First-principles data

MoSeTe in P63mc, sheet, 2 layers / HSE06@PBE (remark: doubtful) / ionization potential (IP) 5.62 eV
MnWO4 in P2/c, (001) surface, 5.0 Å film / HSE06 hybrid DFT / ionization potential (IP) 7.32 eV
tetragonal F₄GaRb in I4̄m2, tetragonal, (100)-oriented surface, d_slab = 7.4 Å / DFT (PBE) / ionization potential (IP) 8.64 eV
orthorhombic GeSe₂Sn in Pmc2₁, orthorhombic, sheet, 3L / HSE06@PBE (remark: doubtful) / ionization potential (IP) 4.98 eV
trigonal Al₂AsGaP₂ in P3m1, trigonal, (112̄0)-oriented surface, d_slab = 5.9 Å / HSE06@PBE / ionization potential (IP) 5.92 eV
β-NOTa in P2₁/c, monoclinic, (001)-oriented surface, d_slab = 10.3 Å / DFT (PBE) / ionization potential (IP) 6.92 eV
chalcopyrite As₂CdGe, (110)-oriented surface, d_slab = 12.6 Å / PW91 / ionization potential (IP) 4.94 eV
monoclinic HfO₂, (010)-oriented surface, d_slab = 7.8 Å / DFT (PBE) / ionization potential (IP) 3.79 eV